First-principles data

Within DFT-HSE06, Zr2CoNiSi2 [C2/m] (-1.5% uniaxial strain along [100]) is found to have a calculated energy band gap of 0.00 eV. AgLi$_{2}$IrH$_{6}$ [P-3m1, trigonal] ((0001)-plane biaxial strain: +0.5%) was studied in HSEsol, where its calculated energy band gap equals 2.96 eV. Within rev-vdW-DF2, Pb$_{5}$SnS$_{3}$Te$_{3}$ [P3m1, trigonal] (-2.4% [0001] uniaxial strain) is found to have a calculated energy band gap of 0.30 eV. Within DSH, LiFeSn2O6 [R3] (spins up-up-down) is found to have a calculated energy band gap of 4.61 eV. CrB2 [Cmmm] (spins parallel) was studied in MGGAC, where its calculated energy band gap equals 0.00 eV. As measured, CrB2 (P6/mmm) has a band gap of 0 eV (a metal, no gap). Ca2Mg2SiGe [P21/m] was studied in DFT-HSE06, where its calculated energy band gap equals 0.29 eV. Pb2TiSnO6 [Fm-3m] was studied in HSEsol, where its calculated energy band gap equals 3.68 eV. molybdenum disulphide [P-6m2, hexagonal] (+3% biaxial strain in (0001), no Poisson relaxation) was studied in DFT-r2SCAN, where its calculated energy band gap equals 0.68 eV. AuYO$_{2}$ [R-3m, rhombohedral] was studied in DFT (LDA), where its calculated energy band gap equals 2.60 eV. Within DFT-PBEsol, Pb$_{3}$SeTe$_{2}$ [Cmmm, orthorhombic] (at a pressure of 6 GPa) is found to have a calculated energy band gap of 0.00 eV. Within LDA (VWN), MoAg$_{4}$ [I4/m, tetragonal] is found to have a calculated energy band gap of 0.00 eV. MgHgS$_{2}$ [Cm, monoclinic] was studied in mTASK, where its calculated energy band gap equals 2.46 eV. Pb$_{2}$Cu$_{2}$Cr$_{2}$TeS$_{5}$ [Pm, monoclinic] was studied in DFT-HSE06, where its calculated energy band gap equals 0.80 eV. Cr$_{5}$W$_{4}$ [P-3m1, trigonal] was studied in DFT-PBEsol, where its calculated energy band gap equals 0.00 eV. Within DFT-HSE06, CrRh$_{2}$ [I4/mmm, tetragonal] is found to have a calculated energy band gap of 0.00 eV. Within PBEsol+D3(BJ), Cu2SiSe3 [Cc] is found to have a calculated energy band gap of 0.37 eV.